DFT results

| Crystal | Case | Functional | Remark | E_onset(with defect) − E_onset(without defect) for the same atom's O K-edge absorption [eV] | Centre-of-gravity shift of the O K-edge absorption spectrum with respect to the same atom in the defect-free cell [eV] |
|---|---|---|---|---|---|
| a-InGaZnO4 | O atom (of a hydroxyl; neighbours Zn at 1.99 Å (which has 5 O), Ga at 2.01 Å (5 O), Zn at 2.25 Å (4 O); H at 0.989 Å; 0.99 Å from the defect) at interstitial H (charge +1; as a hydroxyl; nearest metals Ga at 2.5 Å, Zn at 2.5 Å, Zn at 2.7 Å, Ga at 2.7 Å and Ga at 2.8 Å) | r²SCAN with a full core hole | such values missed their lab check; a learned potential made the glass; includes a lasting rearrangement of the glass | 1.84 | 0.88 |